r2SCAN molecular dynamics predicts that one impact of a neutral 50 eV Xe atom on fluorinated monoclinic HfO2(-111) at a coverage of 18.3 F nm⁻² (incident along the normal, on a line that passes 1.14 Å from F 1.0 Å above the top and 1.30 Å from Hf 0.5 Å below the top, slab at 0 K) (remark: one trajectory, not a mean) has a greatest depth of the Xe (below the host's highest atom, negative above it) of 0.10 Å, a closest approach of the projectile to any F atom of 1.93 Å, a closest approach of the projectile to any Hf atom of 1.97 Å, a closest approach of the projectile to any O atom of 2.28 Å, a greatest recoil energy of any of the slab's O atoms of 1.17 eV and a greatest recoil energy of any of the slab's Hf atoms of 9.34 eV.
r2SCAN molecular dynamics predicts that one impact of a neutral 25 eV Xe atom on Mo(110) without adsorbates (incident along the normal, aimed at a point 0.1 Å from the highest Mo atom, on a line that passes 0.10 Å from Mo at the top and 1.47 Å from Mo 2.1 Å below the top, slab at 0 K) (remark: one trajectory, not a mean) has a greatest depth of the Xe (below the host's highest atom, negative above it) of -1.34 Å and a closest approach of the projectile to any Mo atom of 1.86 Å.